Computed values

Crystal	Symmetry	Case	Functional	Result	measured
Al1 La3 Mg3 Ni2	P-62m	-	DFT-PBEsol	theoretical density 5.19 g/cm^3; total DOS at the Fermi energy 0.61 per eV per atom	-
Bi2 Co4 Fe1 Mn3	I4/mmm	-	DFT (r2SCAN)	theoretical density 9.37 g/cm^3; energy above the convex hull of competing phases 115 meV/atom; cohesive energy E$_{c}$ 3.83 eV atom⁻¹; total DOS at the Fermi energy 0.41 per eV per atom	-
Cs1 Ge2 Pt1 Rb1	P-1	-	r2SCAN+rVV10	theoretical density 6.07 g/cm^3; energy above the convex hull of competing phases 105 meV/atom; cohesive energy E$_{c}$ 3.45 eV atom⁻¹; total DOS at the Fermi energy 0.55 per eV per atom	-
Ca3 Li3 Mg17 Y3 Zn3	R3m	no spin	DFT (r2SCAN)	theoretical density 2.47 g/cm^3; cohesive energy E$_{c}$ 2.07 eV atom⁻¹; total DOS at the Fermi energy 0.482 per eV per atom	-
HfTiGe2SbTe	P4/nmm	-	r2SCAN+rVV10	theoretical density 8.66 g/cm^3; energy above the convex hull of competing phases 36 meV/atom; cohesive energy E$_{c}$ 4.77 eV atom⁻¹; total DOS at the Fermi energy 0.24 per eV per atom	-
Ba15GdMgSc15O40	P1	-	DFT (r2SCAN)	theoretical density 5.30 g/cm^3; energy above the convex hull of competing phases 40 meV/atom; cohesive energy E$_{c}$ 6.32 eV atom⁻¹	-
Po1 Ru4 Te7	R3	-	r2SCAN+rVV10	theoretical density 9.32 g/cm^3; energy above the convex hull of competing phases 8 meV/atom; cohesive energy E$_{c}$ 4.23 eV atom⁻¹	-
Cu3Ru4O12	Im-3	-	r2SCAN+U	theoretical density 6.56 g/cm^3; energy above the convex hull of competing phases -3 meV/atom; total DOS at the Fermi energy 0.25 per eV per atom	-
K7 Li1 O12 Pb8	R3	-	DFT (r2SCAN)	theoretical density 5.92 g/cm^3; energy above the convex hull of competing phases 34 meV/atom; cohesive energy E$_{c}$ 3.68 eV atom⁻¹	-
Ag1 Ge1 In1 S2 Se2	C2	-	DFT (r2SCAN)	theoretical density 4.65 g/cm^3; energy above the convex hull of competing phases 7 meV/atom; cohesive energy E$_{c}$ 3.35 eV atom⁻¹	-
Sr3MoO6	R-3	-	DFT (r2SCAN)	theoretical density 4.74 g/cm^3; energy above the convex hull of competing phases 27 meV/atom; cohesive energy E$_{c}$ 5.64 eV atom⁻¹	-
In5 Li1 S4 Se4	F-43m	-	r2SCAN+rVV10	theoretical density 5.14 g/cm^3; energy above the convex hull of competing phases 23 meV/atom; cohesive energy E$_{c}$ 3.52 eV atom⁻¹	-
Al1 Co1	P2$_{1}$3	-	DFT (r2SCAN)	theoretical density 5.94 g/cm^3; energy above the convex hull of competing phases 201 meV/atom; cohesive energy E$_{c}$ 4.50 eV atom⁻¹; total DOS at the Fermi energy 0.54 per eV per atom	Al1 Co1 (B2, Pm-3m): density 6.14 g/cm³ (from lattice parameters)
Bi1 Li1 O2	Ibam	-	r2SCAN+rVV10	theoretical density 7.36 g/cm^3; energy above the convex hull of competing phases -15 meV/atom; cohesive energy E$_{c}$ 4.10 eV atom⁻¹	-
C4 Mg1 O1 Si4	P3m1	-	r2SCAN+rVV10	theoretical density 3.28 g/cm^3; energy above the convex hull of competing phases 20 meV/atom; cohesive energy E$_{c}$ 6.32 eV atom⁻¹	-
C1 Hf2 Pd1	Cmcm	-	DFT-PBEsol	theoretical density 13.04 g/cm^3; energy above the convex hull of competing phases 56 meV/atom; total DOS at the Fermi energy 0.50 per eV per atom	-
GdI3	R-3	-	r2SCAN+rVV10	theoretical density 5.20 g/cm^3; energy above the convex hull of competing phases -183 meV/atom; cohesive energy E$_{c}$ 3.76 eV atom⁻¹	GdI3 (R-3): density 5.2 g/cm³ (single crystal, Ce-doped)
Au1 F48 Pd8 Sr7	P-1	-	DFT (r2SCAN)	theoretical density 4.52 g/cm^3; energy above the convex hull of competing phases 39 meV/atom; cohesive energy E$_{c}$ 3.78 eV atom⁻¹	-
MgZr2Cu2	P4/mbm	-	DFT (r2SCAN)	theoretical density 6.14 g/cm^3; energy above the convex hull of competing phases 16 meV/atom; cohesive energy E$_{c}$ 4.31 eV atom⁻¹; total DOS at the Fermi energy 0.76 per eV per atom	-
As2 Cs2 Li1 Sc1	P-4m2	-	r2SCAN+rVV10	theoretical density 4.32 g/cm^3; energy above the convex hull of competing phases 10 meV/atom; cohesive energy E$_{c}$ 3.24 eV atom⁻¹	-
RbSbTe2	R-3m	-	r2SCAN+rVV10	theoretical density 5.21 g/cm^3; energy above the convex hull of competing phases -4 meV/atom; cohesive energy E$_{c}$ 2.76 eV atom⁻¹	-
Hf7 N10 Sc2	C2/m	-	DFT (r2SCAN)	theoretical density 10.72 g/cm^3; energy above the convex hull of competing phases -2 meV/atom; cohesive energy E$_{c}$ 7.32 eV atom⁻¹; total DOS at the Fermi energy 0.21 per eV per atom	-
Al2 B1 Ru2 Y1	P4/mmm	-	DFT (r2SCAN)	theoretical density 6.23 g/cm^3; energy above the convex hull of competing phases 3 meV/atom; cohesive energy E$_{c}$ 5.71 eV atom⁻¹; total DOS at the Fermi energy 0.39 per eV per atom	-
Ba1 La1 O6 Rh1 Ti1	P2$_{1}$/m	-	DFT (r2SCAN)	theoretical density 6.95 g/cm^3; energy above the convex hull of competing phases -5 meV/atom; cohesive energy E$_{c}$ 6.20 eV atom⁻¹	-
Cu3 Hf2 Ni2 Sc3 Sn5	C2	-	DFT (r2SCAN)	theoretical density 7.98 g/cm^3; cohesive energy E$_{c}$ 4.75 eV atom⁻¹	-
Cu5AuGa2Al4O12	P2/m	-	DFT (r2SCAN)	theoretical density 6.34 g/cm^3; energy above the convex hull of competing phases 37 meV/atom; cohesive energy E$_{c}$ 5.20 eV atom⁻¹	-
Bi1 Mg1 Rb1	P4/nmm	-	r2SCAN+rVV10	theoretical density 5.02 g/cm^3; energy above the convex hull of competing phases -148 meV/atom; cohesive energy E$_{c}$ 2.35 eV atom⁻¹	-
Co10 Ge3 Si7	P2$_{1}$	-	DFT (r2SCAN)	theoretical density 7.60 g/cm^3; energy above the convex hull of competing phases 38 meV/atom; total DOS at the Fermi energy 0.17 per eV per atom	-
B3 Hf2 Pb1	P-3m1	-	DFT (r2SCAN)	theoretical density 11.69 g/cm^3; cohesive energy E$_{c}$ 6.46 eV atom⁻¹; total DOS at the Fermi energy 0.282 per eV per atom	-
Ge16 O1 Zr20	C2/m	no spin	DFT (r2SCAN)	theoretical density 7.18 g/cm^3; cohesive energy E$_{c}$ 5.73 eV atom⁻¹; total DOS at the Fermi energy 0.443 per eV per atom	-
ScZr2Ti2N4	C2/m	-	DFT (r2SCAN)	theoretical density 5.78 g/cm^3; energy above the convex hull of competing phases 13 meV/atom; cohesive energy E$_{c}$ 6.73 eV atom⁻¹; total DOS at the Fermi energy 0.42 per eV per atom	-
Zr3Zn17	Im-3	-	DFT (r2SCAN)	theoretical density 7.28 g/cm^3; energy above the convex hull of competing phases 33 meV/atom; cohesive energy E$_{c}$ 2.31 eV atom⁻¹; total DOS at the Fermi energy 0.29 per eV per atom	-